We ran r2SCAN+U on Mn$_2$HfO$_6$ in P-31m and found that its shear modulus is 126 GPa and its Young's modulus is 320 GPa.
When MgV$_4$O$_5$ in C2/m is calculated with r2SCAN+U, the shear modulus is 112 GPa and the Young's modulus is 277 GPa.
We ran r2SCAN+rVV10 on Rb2PdCr2Se4 in Fmmm and found that its shear modulus is 12 GPa and its Young's modulus is 30 GPa.
We ran r2SCAN+U on CaMoO$_3$ in Cmcm and found that its shear modulus is 52 GPa and its Young's modulus is 134 GPa.
When Ni$_2$O(SO$_4$) in I4$_1$/amd is calculated with r2SCAN+U, the shear modulus is 65 GPa and the Young's modulus is 168 GPa.
We ran r2SCAN+U on MgFe$_4$O$_5$ in P-1 and found that its shear modulus is 66 GPa and its Young's modulus is 174 GPa.
We ran r2SCAN meta-GGA on ZrSi$_2$N$_4$ in I-4 and found that its shear modulus is 68 GPa and its Young's modulus is 175 GPa.
We ran r2SCAN meta-GGA on MgNiTi4N6 in C2/m and found that its shear modulus is 94 GPa and its Young's modulus is 247 GPa.
We ran r2SCAN meta-GGA on La$_3$Au$_4$ in R-3 and found that its shear modulus is 21 GPa and its Young's modulus is 57 GPa.
We ran r2SCAN meta-GGA on Ta$_3$MoNi$_8$Ga$_4$ in Pm-3m and found that its shear modulus is 49 GPa and its Young's modulus is 136 GPa.
We ran r2SCAN meta-GGA on Pd3Se2 in R32 and found that its shear modulus is 33 GPa and its Young's modulus is 89 GPa.
We ran r2SCAN meta-GGA on Ag$_2$GaAlS$_4$ in I-4 and found that its shear modulus is 20 GPa and its Young's modulus is 55 GPa.